Calculated properties

Q: What does rev-vdW-DF2//r2SCAN+rVV10 give for the etch step (*CH2)SiF3 + HF(g) → *CH3 + SiF4(g) (HF breaking the last Si-C back bond) on α-cristobalite SiO₂(101) surface with 4.9 single silanols/nm² (1.63 nm² cell) (remark: not checked against measurements)?
A: The adsorption energy before reaction (negative if bound) is -0.57 eV, the reaction energy (from the separated reactants to the separated products) is -1.00 eV, the reaction energy (from the separated reactants to the adsorbed products, before desorption) is -1.15 eV and the desorption energy of the gaseous product is 0.15 eV.